{"compound": "TaZrLuO6", "space_group": "No. 102", "method": "r2SCAN+rVV10", "ΔH_f [eV/atom]": -3.59}
{"compound": "CoVAs", "space_group": "No. 129", "method": "N12", "ΔH_f [eV/atom]": -0.40}
{"compound": "aluminum niobate", "space_group": "No. 13", "system": "under biaxial strain of +2% in the (100) plane", "method": "DFT-PBEsol", "volume [Å³ per atom]": 10.2}
{"compound": "AuCa2O2Br", "space_group": "No. 166", "system": "under biaxial strain of -4.5% in the (0001) plane", "method": "SevenNet-0 (machine-learned potential)", "strain energy [meV per atom]": 30.24, "mean in-plane stress σ_∥ (positive = tensile) [GPa]": -5.461}